DFT results

With rev-vdW-DF2, we obtain for the SiH2 adsorbate on Ru(0001) (remark: this method missed its lab check) a ΔE_form (ref. SiH4(g) and H2(g)) of -2.13 eV.